Calculated properties

crystal  symmetry  functional  net magnetic moment [μB per atom]
BaGe5  Imma  r²SCAN+rVV10  0.00
T2-phase Ta5GeB2  -  PBE  0.00
Bi2WO6  Fmm2  HSE06  0.00
CsRb2OBr  P4/mmm  r²SCAN+rVV10  0.00
URbO3Cl  C2/m  r2SCAN  0.00
spinel Ga2CdO4  -  HSE06  0.00
cubic BaF2  Fm-3m  r2SCAN  0.00
Al6Li5H4  R-3m  r²SCAN+rVV10  0.00
SnGaYb  P63/mmc  BEEF-vdW  0.00
HgSiF6  R-3  r2SCAN  0.00
PbGeS3  P21/c  r2SCAN  0.00
HfHg2Cl6  C2/m  r²SCAN+rVV10  0.00
MgSnO3  R3c  r2SCAN  0.00
ScSeI  Pmmn  vdW-DF-cx  0.00
Ca4BeSi2N6  Fddd  r2SCAN  0.00
MnNa2I2Br2  Cmmm  r²SCAN+U  0.00
AlGa3N4  Pmm2  HSE06  0.00
Pb2SBr2  R-3m  r²SCAN+rVV10  0.00
PdO2  P63mc  r²SCAN+rVV10  0.00
Cr3MgNa4O12  Cc  r2SCAN  0.00
Nb2CaO6  C2/m  PBE  0.00
Hg4NbCl6  P-31m  r²SCAN+rVV10  0.00
Ti5C3O2  R-3m  r²SCAN+rVV10  0.00
Fe2LuB2  I4/mmm  r2SCAN  0.66